Simulation summary

With r2SCAN+rVV10, we obtain for La$_{5}$AlS$_{4}$ (I4/m) an electric field gradient (EFG) V$_{zz}$ at aluminum nuclei of 1.14 ×10²¹ V/m², a (V$_{xx}$ − V$_{yy}$)/V$_{zz}$ at the Al site of 0.00, an absolute value of eQV_zz/h at the aluminum nucleus of 4.04 MHz, a highest Al NQR frequency of 1.21 MHz, an electric field gradient (EFG) V$_{zz}$ at sulfur nuclei of 0.51 ×10²¹ V/m² and a (V$_{xx}$ − V$_{yy}$)/V$_{zz}$ at the S site of 0.86.
Calculations on Na4MgF6 (R-3c) with DFT (r2SCAN) yield an electric field gradient (EFG) V$_{zz}$ at magnesium nuclei of 0.028 ×10²¹ V/m², a (V$_{xx}$ − V$_{yy}$)/V$_{zz}$ at the Mg site of 0.00, an absolute value of eQV_zz/h at the magnesium nucleus of 0.136 MHz, a highest Mg NQR frequency of 0.041 MHz, an electric field gradient (EFG) V$_{zz}$ at fluorine nuclei of 1.36 ×10²¹ V/m² and a (V$_{xx}$ − V$_{yy}$)/V$_{zz}$ at the F site of 0.68.